{"compound": "PdAl6Ge2", "space_group": "P31m", "method": "HSE", "density of states within about 0.4 eV of the Fermi level [states/eV per atom]": 0.274}
{"compound": "MgTaRuCo", "space_group": "F-43m", "system": "substitutional Rh on the Co site (Rh_Co), sublattice concentration 1/8", "method": "r²SCAN", "density of states within about 0.4 eV of the Fermi level [states/eV per atom]": 0.235}
{"compound": "CaScCu2Ge2", "space_group": "P-3m1", "system": "neutral Sc vacancy (V_Sc), 24-atom host supercell", "method": "r²SCAN+SOC", "density of states within about 0.4 eV of the Fermi level [states/eV per atom]": 0.339}
{"compound": "Fe6Co3Pt4Ni3", "space_group": "Cmmm", "system": "substitutional Al on the Fe site (Al_Fe) (next to 2 Co, 4 Fe, 2 Ni and 4 Pt), sublattice concentration 1/12", "method": "GGA-PBEsol", "density of states within about 0.4 eV of the Fermi level [states/eV per atom]": 0.893, "spin polarisation near the Fermi level [%]": -36.83, "net spin moment of the cell [μB]": 45.98, "largest spin moment on one atom [μB]": 2.800}
{"compound": "Hf3Rh3Ni2B", "space_group": "P-62m", "method": "BEEF-vdW", "density of states within about 0.4 eV of the Fermi level [states/eV per atom]": 0.459}
{"compound": "Mg4La2IrCu", "space_group": "Amm2", "method": "BLYP", "density of states within about 0.4 eV of the Fermi level [states/eV per atom]": 0.611}
{"compound": "TaRhCu2", "space_group": "I-4m2", "system": "neutral Cu vacancy (V_Cu) (site 2 of 2), 36-atom host supercell", "method": "HSE12s", "density of states within about 0.4 eV of the Fermi level [states/eV per atom]": 0.381}
{"compound": "AgCu4Zn8", "space_group": "C2/m", "system": "neutral Zn vacancy (V_Zn) (site 3 of 4), 26-atom host supercell", "method": "HSE", "density of states within about 0.4 eV of the Fermi level [states/eV per atom]": 0.228}
{"compound": "Sc4PSe2S", "space_group": "P2/m", "method": "HSE", "density of states within about 0.4 eV of the Fermi level [states/eV per atom]": 0.349}
{"compound": "TaNbW2Co12", "space_group": "Pmm2", "system": "neutral Co vacancy (site 2 of 8), 32-atom cell", "method": "r²SCAN+rVV10", "density of states within about 0.4 eV of the Fermi level [states/eV per atom]": 0.621, "spin polarisation near the Fermi level [%]": -19.75, "net spin moment of the cell [μB]": 10.54, "largest spin moment on one atom [μB]": 1.067}
{"compound": "IrAl3", "space_group": "P6_3/mmc", "system": "substitutional Pd on the Ir site (Pd_Ir), 12.5% Pd doping", "method": "GGA-PBEsol", "density of states within about 0.4 eV of the Fermi level [states/eV per atom]": 0.255}
{"compound": "Co2NiCuAl4", "space_group": "Pmm2", "method": "GGA-PBEsol", "density of states within about 0.4 eV of the Fermi level [states/eV per atom]": 0.423}
{"compound": "BaIr2Ga5", "space_group": "C2/m", "method": "vdW-DF3-opt2", "density of states within about 0.4 eV of the Fermi level [states/eV per atom]": 0.452}
{"compound": "FeSi2 (iron disilicide)", "space_group": "P4/mmm", "system": "substitutional Re on the Fe site (Re_Fe), sublattice concentration 1/8", "method": "BEEF-vdW", "density of states within about 0.4 eV of the Fermi level [states/eV per atom]": 0.353}
{"compound": "Y2CrMoCSi2", "space_group": "Cm", "system": "W substituting for Cr, 1 in 4", "method": "r²SCAN", "density of states within about 0.4 eV of the Fermi level [states/eV per atom]": 0.353}
{"compound": "Ca2RhPt3Si4", "space_group": "C222", "method": "HSEsol", "density of states within about 0.4 eV of the Fermi level [states/eV per atom]": 0.276}